Calculated properties

* In3GaN4 (Pm), neutral In-on-Ga antisite, 32-atom cell, from the pure elements: PBEsol+D3(BJ) (remark: doubtful: it includes the strain energy of another functional's geometry) ΔEf 0.59 eV